Calculated properties

Ir by PBE => elastic constant C44 260.3 GPa [experiment: C44 = 256 GPa (single crystal, 300 K)]
orthorhombic MgCd$_{2}$ZnSe$_{4}$ (#38), -3.6% uniaxial deformation along [100], cell otherwise fixed by PET-OMAD-S+D3(BJ) (machine-learned potential) => energy relative to the unstrained cell 8.623 meV/atom, uniaxial stress, positive in tension -3.091 GPa
trigonal Zn$_{6}$S$_{2}$Se$_{3}$Te (#156), +4.5% shear, axes [0001] and [1$\bar{1}$00] by r2SCAN => calculated band gap 0.83 eV
rhombohedral Bi$_{2}$FeAlO$_{6}$ (#146), +3.38% shear, axes [0001] and [11$\bar{2}$0] by PBE => net magnetic moment 0.50 μB per atom
BO$_{2}$N, isolated sheet, uniaxially strained in-plane by +1%, normal to a shortest lattice vector, remaining dimensions unchanged by LDA (remark: doubtful) => ionization potential 7.76 eV
orthorhombic ordered Si$_{0.5}$Sn$_{0.5}$ (#24) by PBEsol => bulk modulus 62 GPa
MgInCH (P4/mmm) by PBEsol => lowest optical phonon at the zone centre (negative if imaginary) 42.44 cm⁻¹
rhombohedral BeCu$_{4}$O$_{6}$ (#166) by rSCAN (remark: doubtful) => density of states within about 0.4 eV of the Fermi level 0.534 states/eV per atom, largest spin moment on one atom 0.000 μB
hexagonal TiCoGe (#189), (0001) biaxial strain, ε = -0.75% by PBE => volume 13.7 Å³ per atom
tetragonal ordered Hf$_{0.75}$Zr$_{0.25}$O$_{2}$ (#111) by PBE => mean electron effective mass 0.90 electron masses
orthorhombic ordered AlP$_{0.75}$As$_{0.25}$ (#38), (001) biaxial strain, ε = -1% by PBE => static dielectric constant 10.6
tetragonal Na$_{2}$MnV$_{2}$O$_{7}$ (#113) by r2SCAN => net magnetic moment 0.42 μB per atom